We ran r²SCAN+rVV10 on a free-standing ZrO2 slab (parent phase: polar orthorhombic Pca21, orientation: (001), cation layers: 6) (polar c axis, 1×2 cell, 2 OH⁻ on the P+ face and 2 H⁺ on the P− face, 2 In_Zr + 1 V_O per 53 Å² cell, In in the outermost cation layer of the P+ face) (remark: not checked against measurements; includes a lasting rearrangement of the host) and found that its solution energy per In from bixbyite-type (C-type) In2O3, precipitating monoclinic ZrO2 is 0.096 eV per In.